Calculated properties

| compound | space group | system | functional | remark | work function [eV] |
|---|---|---|---|---|---|
| In7Mg2(0001) slab | P-31m | d_slab = 7.3 Å | DFT-PBEsol | doubtful: the k-mesh, or the interpolation on it, may be too coarse | 4.24 |